compound & case & functional & remark & result \\
\hline
W_Ga near the a-HfO$_2$/a-InGa$_3$Zn$_2$O$_8$ interface & at a depth of 0.9 Å in amorphous InGa$_3$Zn$_2$O$_8$ from interface 2, 4-fold coordinated by O & HSE06 & one site in one model; one charge is only metastable; the glass itself may hold the carrier; includes a wider rearrangement of the stack & trap energy E$_T$ − E$_V$ for the +2/+1 transition, with respect to the a-InGa$_3$Zn$_2$O$_8$ valence band 3.65 eV; separation between the amorphous InGa$_3$Zn$_2$O$_8$ conduction-band edge and the +2/+1 trap level, E$_C$ − E$_t$ -0.79 eV; trap energy E$_T$ − E$_V$ for the +2/+1 transition, with respect to the a-HfO$_2$ valence band 3.56 eV; separation between the amorphous HfO$_2$ conduction-band edge and the +2/+1 trap level, E$_C$ − E$_t$ 1.99 eV; trap energy E$_T$ − E$_V$ for the +2/0 transition, with respect to the a-InGa$_3$Zn$_2$O$_8$ valence band 3.46 eV; separation between the amorphous InGa$_3$Zn$_2$O$_8$ conduction-band edge and the +2/0 trap level, E$_C$ − E$_t$ -0.60 eV \\
Ge_Ga near the a-Al$_2$O$_3$/a-InGa$_3$Zn$_2$O$_8$ interface & at a depth of 0.6 Å in amorphous InGa$_3$Zn$_2$O$_8$ from interface 1, 4-fold coordinated by O & HISS & one site in one model; one charge is only metastable; the glass itself may hold the carrier; the same calculation in HSE06 missed its lab check & trap energy E$_T$ − E$_V$ for the +1/-1 transition, with respect to the a-InGa$_3$Zn$_2$O$_8$ valence band 4.16 eV \\